Relaxed structures from a DFT study of interstitial O near the interface of SiO2 on the polar faces of 4H-SiC

They can include metastable forms and reference structures, such as a clean host or a free molecule. Learned potentials proposed many of the starting structures, and made any amorphous part.

A periodic cell (C91H8O64Si120, charge +1, net moment 1 μB), relaxed in r2SCAN:
283
Lattice="11.0972 0 0 -0.4268 11.089 0 -0.8096 0.6209 25.9901" pbc="T T T"
C 4.051 4.637 0.503
C 4.921 1.637 0.646
C 3.161 7.627 0.624
C 7.95 1.042 0.734
C 0.962 5.303 0.726
C 6.148 6.865 0.698
C 8.266 9.029 0.7
C 10.84 0.113 0.762
C 1.875 2.385 0.757
C 10.002 3.054 0.784
C 7.023 3.892 0.776
C 9.174 6.068 0.814
C 0.173 8.291 0.801
C 5.293 9.818 0.782
C 2.307 10.562 0.755
Si 3.615 2.901 1.228
Si 2.744 5.855 1.165
Si 6.585 2.177 1.343
Si 5.728 5.132 1.288
Si 7.844 7.323 1.347
Si 4.868 8.086 1.327
Si 1.886 8.82 1.336
Si 7.024 10.323 1.265
Si 1.449 0.663 1.373
Si 0.595 3.581 1.378
Si 8.728 4.319 1.387
Si -0.235 6.587 1.431
Si 9.972 9.501 1.372
Si 4.023 11.045 1.356
Si 9.623 1.367 1.491
C 2.741 5.845 3.127
C 6.585 2.154 3.235
C 3.61 2.902 3.162
C 5.72 5.114 3.195
C 7.866 7.32 3.234
C 4.869 8.073 3.216
C 1.896 8.807 3.229
C 7.025 10.314 3.192
C 4.026 11.039 3.239
C 1.458 0.672 3.257
C 9.592 1.391 3.33
C 0.608 3.612 3.262
C 8.726 4.359 3.265
C -0.231 6.573 3.288
C 9.99 9.523 3.258
Si 3.175 1.181 3.848
Si 5.301 3.39 3.837
Si 2.329 4.128 3.817
Si 4.44 6.342 3.819
Si 1.486 7.074 3.846
Si 6.584 8.573 3.832
Si 6.162 0.433 3.855
Si 0.2 1.899 3.915
Si 8.289 2.636 3.887
Si 10.435 4.846 3.889
Si 7.429 5.596 3.852
Si 9.572 7.806 3.883
Si 3.597 9.309 3.856
Si 0.61 10.029 3.871
Si 8.717 10.755 3.894
C 5.304 3.384 5.745
C 2.33 4.127 5.738
C 4.447 6.344 5.731
C 1.481 7.076 5.75
C 6.584 8.567 5.739
C 6.162 0.424 5.755
C 3.176 1.176 5.755
C 0.191 1.901 5.797
C 8.288 2.637 5.776
C 10.432 4.852 5.776
C 7.434 5.598 5.752
C 9.576 7.81 5.772
C 3.599 9.307 5.756
C 0.614 10.033 5.77
C 8.717 10.763 5.782
Si 1.474 0.672 6.393
Si 9.572 1.405 6.39
Si 6.577 2.146 6.379
Si 3.603 2.895 6.378
Si 0.626 3.63 6.385
Si 8.719 4.365 6.377
Si 5.723 5.111 6.361
Si 2.752 5.847 6.375
Si -0.229 6.581 6.373
Si 7.86 7.329 6.363
Si 4.876 8.071 6.361
Si 1.899 8.802 6.38
Si 10.004 9.537 6.389
Si 7.007 10.283 6.387
Si 4.028 11.031 6.381
C 1.474 0.675 8.287
C 9.571 1.407 8.277
C 6.576 2.141 8.276
C 3.605 2.889 8.283
C 0.626 3.631 8.279
C 8.722 4.364 8.266
C 5.724 5.112 8.26
C 2.749 5.847 8.278
C -0.229 6.584 8.263
C 7.861 7.333 8.254
C 4.876 8.072 8.261
C 1.898 8.802 8.276
C 10.006 9.543 8.277
C 7.006 10.287 8.283
C 4.028 11.029 8.285
Si 7.866 0.923 8.912
Si 4.875 1.658 8.935
Si 1.903 2.403 8.918
Si 10.017 3.127 8.884
Si 7.001 3.867 8.865
Si 4.02 4.612 8.904
Si 1.045 5.353 8.91
Si 9.152 6.103 8.855
Si 6.151 6.842 8.875
Si 3.179 7.573 8.908
Si 0.191 8.307 8.895
Si 8.292 9.059 8.887
Si 5.3 9.792 8.913
Si 2.325 10.528 8.908
Si -0.666 11.272 8.898
C 6.996 3.862 10.748
C 9.146 6.102 10.736
C 7.871 0.927 10.825
C 1.906 2.41 10.826
C 10.021 3.12 10.784
C 4.016 4.613 10.819
C 1.044 5.349 10.822
C 6.151 6.845 10.777
C 3.182 7.575 10.819
C 0.187 8.301 10.791
C 8.293 9.069 10.786
C 5.3 9.793 10.823
C 2.323 10.529 10.8
C -0.665 11.276 10.79
C 4.875 1.658 10.875
Si 8.717 4.36 11.27
Si 5.734 5.108 11.346
Si 7.868 7.338 11.338
Si 1.472 0.678 11.405
Si 9.587 1.405 11.441
Si -0.252 6.574 11.401
Si 1.891 8.809 11.418
Si 10.014 9.55 11.392
Si 7.006 10.29 11.436
Si 6.597 2.155 11.457
Si 3.595 2.904 11.502
Si 0.617 3.624 11.454
Si 2.75 5.856 11.452
Si 4.883 8.076 11.458
Si 4.012 11.003 11.481
C 8.707 4.354 13.108
C 5.753 5.11 13.243
C 1.478 0.681 13.262
C -0.276 6.554 13.305
C 7.878 7.344 13.252
C 1.872 8.81 13.295
C 10.015 9.552 13.264
C 7.007 10.294 13.328
C 9.598 1.407 13.39
C 6.622 2.162 13.405
C 0.593 3.62 13.379
C 2.765 5.871 13.362
C 4.898 8.073 13.404
C 4.007 10.986 13.406
C 3.597 2.929 13.477
Si 7.48 5.604 13.565
Si 8.362 2.709 13.897
Si 10.337 4.837 13.903
Si 4.506 6.334 13.93
Si 1.425 7.099 13.909
Si 9.599 7.826 13.854
Si 0.614 10.054 13.893
Si 8.726 10.753 13.928
Si 6.146 0.418 13.983
Si 3.157 1.151 13.975
Si 0.232 1.87 13.985
Si 5.36 3.417 13.975
Si 2.256 4.199 14.047
Si 6.622 8.57 13.966
Si 3.539 9.231 14.047
H 1.251 7.166 15.354
O 8.809 3.246 15.472
O 4.778 6.176 15.545
O 9.501 7.933 15.479
O 0.657 10.219 15.536
O 6.037 0.424 15.594
O 2.941 1.032 15.601
O 0.418 1.663 15.641
O 5.595 3.679 15.585
C 9.558 4.387 15.563
O 6.964 8.566 15.588
O 8.723 10.509 15.561
O 1.951 4.491 15.65
O 3.317 8.937 15.66
Si 8.459 9.004 16.145
Si 1.513 0.552 16.236
Si 5.181 4.938 16.531
H 9.748 4.675 16.59
H 10.303 1.749 17.056
Si 2.377 5.124 17.098
O 2.424 6.74 17.09
Si 3.059 8.239 17.127
Si 6.164 0.718 17.172
O 7.363 1.763 17.374
O 3.859 4.537 17.361
O 4.808 1.411 17.742
O 6.243 5.324 17.672
O 8.721 8.939 17.707
O 4.517 8.147 17.801
O 1.201 11.507 17.831
O 9.957 1.521 17.929
O 6.035 10.368 17.864
O 2.068 9.108 18.065
O 1.484 4.572 18.323
Si 8.556 2.147 18.393
O 8.68 3.772 18.524
O 8.917 6.467 18.712
Si 5.545 9.041 18.661
Si 1.455 10.327 18.949
Si 8.364 7.975 18.959
Si 4.521 2.197 19.14
O 6.753 8.051 19.068
O 2.964 2.597 19.284
Si 5.849 5.03 19.265
O 5.468 3.466 19.361
Si 8.663 5.064 19.506
O 0.037 10.014 19.642
Si 1.855 3.7 19.661
H 4.779 5.901 19.742
O 8.144 1.451 19.794
O 4.812 9.537 19.995
O 0.495 3.002 20.193
O 7.187 5.22 20.154
O 2.481 10.672 20.173
O 4.954 1.155 20.288
O 9.031 8.585 20.28
O 9.765 4.861 20.66
Si 4.034 10.762 20.683
Si 10.074 9.692 20.823
O 2.413 4.653 20.875
Si 8.653 1.163 21.294
Si -0.539 3.6 21.308
O 9.237 10.982 21.318
O 9.508 2.469 21.746
O 1.038 6.702 21.75
O -0.237 9.03 22.073
O 7.333 0.927 22.221
Si 1.636 5.252 22.177
O 4.499 10.671 22.231
O 0.396 4.221 22.499
Si 0.186 7.642 22.758
Si 5.606 11.521 23.077
O 9.956 6.802 23.203
O 2.522 5.516 23.506
O 5.208 1.571 23.839
O 1.135 7.919 24.047
O 8.823 4.465 24.1
O 4.097 3.704 24.223
O 9.761 2.038 24.322
O 5.072 5.991 24.311
O 3.929 8.185 24.268
O 6.673 8.245 24.278
O 2.38 10.12 24.333
O 8.695 10.382 24.332
O 6.142 10.649 24.314
O -0.012 11.236 24.332
O 2.607 1.589 24.367
Si 9.581 5.882 24.471
Si 3.669 5.181 24.604
Si 4.061 2.209 24.751
Si 5.314 7.515 24.817
Si 2.434 8.564 24.763
Si 7.306 9.671 24.835
Si 1.488 11.322 24.9
Si 9.622 11.63 24.885
Si 8.789 3.127 25.044
O 7.437 2.142 25.326
O -0.102 5.667 25.286
O 8.541 6.769 25.356
H 0.984 3.018 25.652
H 6.246 4.501 25.671
H -0.658 8.864 25.695
H 4.452 10.449 25.679

A periodic cell (C91H8O64Si120), relaxed in r2SCAN:
283
Lattice="11.0972 0 0 -0.4268 11.089 0 -0.8096 0.6209 25.9901" pbc="T T T"
C 4.063 4.635 0.499
C 4.934 1.634 0.639
C 3.172 7.625 0.619
C 7.963 1.041 0.728
C 0.974 5.301 0.72
C 6.16 6.863 0.692
C 8.277 9.028 0.693
C 2.319 10.56 0.749
C 10.852 0.111 0.756
C 1.888 2.382 0.751
C 10.015 3.052 0.778
C 7.035 3.89 0.77
C 9.185 6.067 0.807
C 0.185 8.289 0.794
C 5.305 9.816 0.774
Si 3.628 2.898 1.226
Si 2.756 5.853 1.163
Si 6.598 2.175 1.34
Si 5.74 5.13 1.286
Si 7.855 7.321 1.343
Si 4.879 8.085 1.324
Si 1.897 8.818 1.334
Si 7.035 10.321 1.262
Si 1.461 0.661 1.37
Si 0.607 3.579 1.375
Si 8.739 4.318 1.382
Si -0.223 6.585 1.427
Si 9.984 9.499 1.368
Si 4.035 11.043 1.353
Si 9.635 1.365 1.486
C 2.753 5.843 3.12
C 6.596 2.152 3.228
C 3.622 2.899 3.156
C 5.731 5.112 3.188
C 7.878 7.319 3.227
C 4.881 8.072 3.209
C 1.907 8.805 3.224
C 7.036 10.312 3.184
C 4.037 11.036 3.233
C 1.471 0.669 3.251
C 9.604 1.389 3.322
C 0.621 3.61 3.255
C 8.738 4.357 3.256
C -0.219 6.572 3.282
C 10.002 9.521 3.251
Si 3.187 1.179 3.848
Si 5.312 3.387 3.836
Si 2.342 4.126 3.815
Si 7.44 5.594 3.849
Si 4.451 6.34 3.818
Si 1.499 7.072 3.845
Si 6.595 8.57 3.83
Si 6.173 0.43 3.853
Si 0.212 1.896 3.913
Si 8.3 2.633 3.884
Si 10.447 4.844 3.886
Si 9.584 7.804 3.881
Si 3.609 9.307 3.856
Si 0.622 10.027 3.871
Si 8.728 10.752 3.89
C 6.173 0.42 5.748
C 5.315 3.382 5.739
C 2.344 4.126 5.73
C 7.445 5.596 5.743
C 4.457 6.342 5.725
C 1.495 7.073 5.744
C 6.594 8.565 5.731
C 3.187 1.175 5.752
C 0.203 1.899 5.788
C 8.299 2.633 5.766
C 10.444 4.85 5.767
C 9.587 7.807 5.765
C 3.611 9.304 5.751
C 0.625 10.031 5.765
C 8.727 10.758 5.772
Si 1.485 0.671 6.396
Si 9.582 1.399 6.384
Si 6.588 2.142 6.377
Si 3.614 2.895 6.382
Si 0.64 3.629 6.381
Si 8.73 4.362 6.374
Si 5.734 5.11 6.361
Si 2.765 5.844 6.378
Si -0.216 6.578 6.371
Si 7.869 7.326 6.363
Si 4.888 8.067 6.365
Si 1.911 8.799 6.381
Si 10.014 9.534 6.389
Si 7.018 10.279 6.388
Si 4.04 11.027 6.382
C 5.733 5.112 8.249
C 7.869 7.331 8.243
C 1.484 0.676 8.285
C 9.581 1.4 8.26
C 6.584 2.135 8.264
C 3.615 2.89 8.284
C 0.642 3.631 8.263
C 8.733 4.359 8.252
C 2.763 5.844 8.278
C -0.214 6.582 8.252
C 4.89 8.066 8.261
C 1.912 8.8 8.271
C 10.015 9.54 8.27
C 7.017 10.282 8.278
C 4.038 11.024 8.279
Si 9.162 6.104 8.846
Si 7.876 0.919 8.91
Si 4.883 1.655 8.935
Si 1.911 2.407 8.925
Si 10.035 3.118 8.868
Si 7.004 3.864 8.857
Si 4.04 4.612 8.921
Si 1.057 5.349 8.911
Si 6.167 6.834 8.89
Si 3.191 7.569 8.913
Si 0.202 8.307 8.891
Si 8.302 9.051 8.894
Si 5.311 9.787 8.916
Si 2.335 10.527 8.91
Si -0.658 11.27 8.898
C 10.043 3.106 10.741
C 6.996 3.853 10.719
C 9.16 6.102 10.706
C 7.879 0.921 10.816
C 1.908 2.419 10.835
C 4.046 4.615 10.832
C 1.057 5.347 10.819
C 6.169 6.836 10.786
C 3.195 7.572 10.82
C 0.199 8.305 10.776
C 8.302 9.053 10.785
C 5.31 9.787 10.821
C 2.329 10.53 10.798
C -0.658 11.276 10.785
C 4.876 1.652 10.862
Si 8.73 4.348 11.21
Si 1.476 0.682 11.409
Si 9.594 1.411 11.438
Si 6.599 2.155 11.445
Si 5.779 5.102 11.408
Si -0.247 6.576 11.384
Si 7.885 7.313 11.381
Si 1.9 8.806 11.416
Si 10.02 9.548 11.386
Si 7.021 10.28 11.434
Si 3.605 2.907 11.505
Si 0.604 3.632 11.47
Si 2.768 5.848 11.459
Si 4.902 8.064 11.465
Si 4.021 10.999 11.478
C 8.728 4.311 12.967
C 1.477 0.691 13.265
C 5.826 5.1 13.294
C -0.268 6.573 13.266
C 7.91 7.307 13.262
C 1.883 8.808 13.292
C 10.027 9.563 13.255
C 7.018 10.28 13.323
C 9.592 1.412 13.394
C 6.61 2.15 13.371
C 0.564 3.645 13.433
C 2.784 5.866 13.366
C 4.918 8.059 13.409
C 4.013 10.979 13.402
C 3.595 2.928 13.468
Si 7.639 5.527 13.846
Si 9.606 7.836 13.836
Si 8.345 2.742 13.851
Si 10.245 4.884 13.882
Si 4.55 6.306 13.937
Si 1.427 7.089 13.893
Si 0.623 10.057 13.886
Si 8.734 10.759 13.918
Si 6.157 0.415 13.965
Si 3.163 1.154 13.967
Si 0.217 1.882 13.995
Si 5.366 3.418 13.972
Si 6.661 8.537 13.959
Si 3.556 9.22 14.039
Si 2.256 4.199 14.055
C 8.86 4.848 15.317
H 1.247 7.149 15.339
O 8.589 3.404 15.378
O 9.54 7.949 15.47
O 0.67 10.216 15.534
O 6.047 0.426 15.581
O 2.95 1.034 15.597
O 5.525 3.633 15.603
O 4.777 6.169 15.567
O 6.988 8.56 15.592
O 8.736 10.515 15.554
O 0.42 1.659 15.651
O 2.001 4.476 15.67
O 3.326 8.937 15.657
Si 8.486 9.007 16.129
Si 1.523 0.552 16.227
H 8.932 5.219 16.334
Si 5.187 4.92 16.532
H 10.335 1.775 17.042
Si 2.397 5.128 17.11
O 2.421 6.745 17.099
Si 3.068 8.237 17.116
Si 6.179 0.726 17.152
O 7.38 1.764 17.365
O 3.88 4.568 17.418
O 4.827 1.419 17.738
O 6.271 5.296 17.663
O 8.746 8.951 17.697
O 4.525 8.146 17.798
O 1.218 11.509 17.827
O 9.978 1.53 17.908
O 6.04 10.377 17.859
O 2.085 9.108 18.065
O 1.499 4.574 18.336
Si 8.579 2.161 18.365
O 8.707 3.782 18.503
Si 5.558 9.043 18.643
O 8.941 6.48 18.703
Si 8.382 7.986 18.94
Si 1.474 10.329 18.939
Si 4.545 2.198 19.137
O 6.771 8.057 19.051
O 2.988 2.595 19.297
Si 5.877 5.024 19.254
O 5.493 3.462 19.383
Si 8.691 5.07 19.482
O 0.058 10.02 19.643
Si 1.877 3.697 19.662
H 4.818 5.904 19.739
O 8.173 1.468 19.777
O 4.834 9.531 19.99
O 7.218 5.22 20.142
O 0.521 2.993 20.204
O 2.499 10.671 20.168
O 4.978 1.149 20.282
O 9.041 8.595 20.271
O 9.794 4.865 20.64
Si 4.054 10.757 20.671
Si 10.086 9.699 20.812
O 2.43 4.651 20.882
Si 8.669 1.174 21.276
Si -0.523 3.604 21.298
O 9.252 10.992 21.311
O 9.52 2.479 21.744
O 1.053 6.706 21.749
O -0.232 9.032 22.068
O 7.348 0.933 22.206
Si 1.648 5.254 22.175
O 4.516 10.668 22.223
O 0.403 4.229 22.498
Si 0.195 7.645 22.751
Si 5.622 11.524 23.062
O 9.966 6.802 23.197
O 2.53 5.518 23.508
O 5.221 1.572 23.828
O 1.142 7.923 24.042
O 8.835 4.464 24.095
O 4.107 3.703 24.217
O 9.773 2.037 24.317
O 5.083 5.99 24.306
O 3.938 8.182 24.262
O 6.68 8.247 24.273
O 2.392 10.119 24.329
O 8.71 10.379 24.327
O 6.16 10.654 24.301
O 0.001 11.237 24.327
O 2.621 1.586 24.361
Si 9.593 5.881 24.465
Si 3.679 5.179 24.602
Si 4.075 2.207 24.744
Si 5.323 7.514 24.814
Si 2.443 8.563 24.759
Si 7.317 9.673 24.829
Si 1.501 11.32 24.897
Si 9.635 11.628 24.881
Si 8.801 3.126 25.04
O 7.448 2.143 25.319
O -0.09 5.667 25.279
O 8.552 6.768 25.348
H 0.996 3.015 25.646
H 6.257 4.499 25.665
H -0.645 8.862 25.689
H 4.464 10.447 25.672

A periodic cell (C91H8O64Si120, charge -2), relaxed in r2SCAN:
283
Lattice="11.0972 0 0 -0.4268 11.089 0 -0.8096 0.6209 25.9901" pbc="T T T"
C 4.066 4.629 0.498
C 4.941 1.628 0.638
C 3.176 7.617 0.62
C 7.97 1.035 0.728
C 0.979 5.295 0.722
C 6.164 6.854 0.69
C 8.28 9.021 0.687
C 10.859 0.103 0.756
C 1.893 2.375 0.751
C 10.022 3.045 0.779
C 7.041 3.883 0.768
C 9.19 6.06 0.807
C 0.189 8.281 0.794
C 5.313 9.808 0.771
C 2.326 10.553 0.751
Si 3.633 2.891 1.231
Si 2.76 5.846 1.171
Si 6.605 2.168 1.343
Si 5.745 5.121 1.29
Si 7.86 7.314 1.345
Si 4.885 8.077 1.328
Si 1.902 8.81 1.339
Si 7.041 10.314 1.267
Si 1.467 0.653 1.375
Si 0.614 3.572 1.381
Si 8.745 4.311 1.387
Si -0.218 6.577 1.433
Si 9.989 9.491 1.371
Si 4.043 11.035 1.356
Si 9.642 1.358 1.49
C 2.76 5.834 3.121
C 1.477 0.66 3.25
C 6.604 2.143 3.226
C 3.629 2.89 3.154
C 5.738 5.102 3.187
C 7.884 7.309 3.224
C 4.888 8.062 3.208
C 1.914 8.794 3.223
C 10.007 9.511 3.248
C 7.043 10.303 3.183
C 4.045 11.027 3.23
C 9.611 1.38 3.32
C 0.628 3.6 3.255
C 8.744 4.347 3.255
C -0.213 6.561 3.281
Si 5.319 3.378 3.844
Si 2.349 4.115 3.824
Si 4.459 6.33 3.826
Si 6.602 8.56 3.838
Si 6.181 0.421 3.861
Si 3.195 1.169 3.854
Si 0.219 1.886 3.92
Si 8.308 2.624 3.892
Si 10.454 4.834 3.895
Si 7.447 5.585 3.857
Si 1.504 7.061 3.854
Si 9.59 7.793 3.888
Si 3.617 9.297 3.863
Si 0.628 10.017 3.876
Si 8.736 10.743 3.897
C 6.182 0.41 5.747
C 3.196 1.163 5.748
C 5.323 3.371 5.738
C 2.351 4.114 5.729
C 7.453 5.584 5.742
C 4.467 6.33 5.724
C 1.502 7.06 5.744
C 6.604 8.552 5.731
C 3.62 9.292 5.748
C 0.211 1.886 5.786
C 8.307 2.623 5.766
C 10.451 4.837 5.767
C 9.594 7.794 5.762
C 0.634 10.019 5.761
C 8.735 10.748 5.769
Si 1.494 0.658 6.404
Si 9.591 1.388 6.398
Si 6.597 2.132 6.39
Si 3.623 2.882 6.393
Si 0.646 3.615 6.393
Si 8.737 4.35 6.388
Si 5.744 5.097 6.376
Si 2.774 5.832 6.389
Si -0.211 6.565 6.387
Si 7.879 7.312 6.379
Si 4.897 8.055 6.376
Si 1.919 8.787 6.39
Si 10.021 9.521 6.395
Si 7.027 10.267 6.397
Si 4.049 11.016 6.392
C 7.88 7.315 8.248
C 1.496 0.66 8.278
C 9.592 1.387 8.261
C 6.593 2.126 8.265
C 3.623 2.877 8.281
C 0.649 3.615 8.261
C 8.741 4.346 8.254
C 5.746 5.096 8.252
C 2.775 5.829 8.275
C -0.208 6.566 8.256
C 4.899 8.052 8.259
C 1.921 8.786 8.266
C 10.024 9.523 8.257
C 7.025 10.268 8.272
C 4.049 11.01 8.275
Si 7.884 0.906 8.92
Si 4.893 1.641 8.947
Si 1.918 2.391 8.937
Si 10.04 3.109 8.89
Si 7.02 3.852 8.884
Si 4.052 4.597 8.934
Si 1.068 5.331 8.922
Si 9.169 6.083 8.879
Si 6.176 6.819 8.907
Si 3.201 7.555 8.924
Si 0.208 8.295 8.903
Si 8.314 9.04 8.906
Si 5.322 9.772 8.926
Si 2.345 10.512 8.917
Si -0.646 11.246 8.907
C 10.049 3.096 10.749
C 7.014 3.84 10.739
C 9.166 6.079 10.733
C 7.886 0.907 10.803
C 1.915 2.399 10.832
C 4.061 4.597 10.831
C 1.071 5.327 10.807
C 6.177 6.821 10.787
C 3.205 7.556 10.819
C 0.208 8.294 10.767
C 8.313 9.047 10.776
C 5.319 9.771 10.819
C 2.342 10.512 10.792
C -0.644 11.241 10.767
C 4.888 1.636 10.856
Si 8.74 4.323 11.305
Si 1.479 0.656 11.414
Si 9.615 1.383 11.428
Si 5.796 5.089 11.437
Si -0.229 6.569 11.396
Si 7.897 7.318 11.402
Si 1.903 8.79 11.424
Si 10.025 9.514 11.444
Si 7.034 10.27 11.442
Si 6.615 2.139 11.469
Si 3.614 2.887 11.512
Si 0.61 3.618 11.49
Si 2.778 5.828 11.462
Si 4.914 8.049 11.479
Si 4.031 10.984 11.485
C 8.728 4.264 13.074
C -0.204 6.535 13.221
C 7.869 7.322 13.233
C 1.485 0.656 13.257
C 9.626 1.364 13.296
C 5.836 5.084 13.311
C 1.892 8.793 13.29
C 10.014 9.486 13.29
C 7.021 10.283 13.319
C 6.617 2.13 13.361
C 0.578 3.619 13.428
C 2.803 5.844 13.358
C 4.924 8.051 13.419
C 4.021 10.962 13.4
C 3.607 2.905 13.46
Si 10.249 4.887 13.946
Si 7.686 5.559 13.902
Si 4.563 6.288 13.932
Si 1.434 7.066 13.863
Si 0.587 10.014 13.887
Si 8.765 10.746 13.888
Si 6.167 0.419 13.965
Si 3.16 1.131 13.956
Si 0.206 1.858 13.966
Si 8.395 2.639 13.982
Si 5.388 3.397 13.966
Si 2.261 4.173 14.037
Si 6.686 8.542 13.951
Si 3.555 9.208 14.031
Si 9.558 7.548 14.076
C 9.094 5.76 15.143
H 1.265 7.129 15.313
O 8.693 2.752 15.508
O 0.695 10.203 15.536
O 8.682 10.652 15.545
O 6.018 0.449 15.588
O 2.958 1.022 15.59
O 0.437 1.646 15.61
O 5.49 3.608 15.608
O 4.758 6.159 15.573
O 9.694 8.236 15.585
O 7.046 8.595 15.586
O 2.019 4.462 15.66
O 3.328 8.935 15.66
Si 8.505 9.154 16.147
Si 1.514 0.554 16.2
H 9.123 5.902 16.212
Si 5.174 4.903 16.52
H 9.962 1.766 16.782
Si 2.388 5.125 17.09
O 2.396 6.742 17.105
Si 3.045 8.233 17.105
Si 6.078 0.754 17.156
O 3.868 4.571 17.432
O 7.169 1.848 17.531
O 4.69 1.402 17.738
O 9.862 1.552 17.73
O 6.247 5.288 17.665
O 8.661 9.091 17.745
O 1.629 0.427 17.814
O 4.491 8.131 17.816
O 5.945 10.401 17.866
O 2.072 9.107 18.073
Si 8.527 2.219 18.296
O 1.482 4.584 18.325
O 8.698 3.832 18.5
Si 5.508 9.055 18.643
O 8.904 6.556 18.721
Si 8.339 8.065 18.941
Si 1.456 10.343 18.917
Si 4.489 2.206 19.131
O 6.729 8.091 19.079
Si 5.835 5.03 19.242
O 2.931 2.589 19.339
O 5.422 3.477 19.406
Si 8.652 5.121 19.457
O 0.044 10.033 19.644
Si 1.834 3.714 19.651
H 4.789 5.922 19.735
O 8.255 1.519 19.76
O 4.788 9.526 20.006
O 7.179 5.237 20.131
O 0.465 3.037 20.202
O 2.468 10.69 20.169
O 4.956 1.161 20.276
O 8.995 8.655 20.293
O 9.746 4.925 20.641
Si 4.024 10.772 20.66
Si 10.071 9.736 20.812
O 2.396 4.667 20.878
Si 8.682 1.22 21.26
Si -0.573 3.662 21.29
O 9.279 11.045 21.346
O 9.491 2.536 21.783
O 1.056 6.739 21.753
O -0.25 9.053 22.072
O 7.346 0.951 22.18
Si 1.629 5.275 22.168
O 4.498 10.694 22.219
O 0.366 4.278 22.494
Si 0.185 7.669 22.749
Si 5.626 11.537 23.037
O 9.965 6.814 23.204
O 2.52 5.521 23.506
O 5.238 1.58 23.834
O 1.132 7.938 24.046
O 8.841 4.463 24.101
O 4.094 3.699 24.214
O 9.79 2.034 24.326
O 5.078 5.984 24.303
O 3.935 8.172 24.262
O 6.677 8.244 24.273
O 2.404 10.115 24.334
O 8.715 10.375 24.329
O 6.169 10.652 24.271
O 0.01 11.227 24.331
O 2.63 1.577 24.361
Si 9.601 5.881 24.465
Si 3.67 5.177 24.599
Si 4.083 2.203 24.744
Si 5.322 7.506 24.815
Si 2.443 8.558 24.763
Si 7.316 9.674 24.822
Si 1.509 11.314 24.902
Si 9.643 11.621 24.883
Si 8.813 3.121 25.043
O 7.461 2.136 25.318
O -0.083 5.666 25.279
O 8.556 6.764 25.348
H 1.001 3.008 25.646
H 6.263 4.491 25.664
H -0.639 8.853 25.69
H 4.474 10.441 25.669
